First-principles data

CNC(CH3)NC* dissociation to CNC(CH2)NC* + H* at the (111) surface of rhodium
functional: rev-vdW-DF2
remark: this method missed its lab check
Ea from the adsorbed reactant: 1.54 eV

CH3CHCH2* dissociation to CH2CHCH2* + H* at the (110) surface of molybdenum
functional: r2SCAN+rVV10//rev-vdW-DF2
remark: the same calculation in rev-vdW-DF2 missed its lab check
Ea from the adsorbed reactant: 0.33 eV
apparent activation barrier, referenced to the gas-phase reactant: -1.65 eV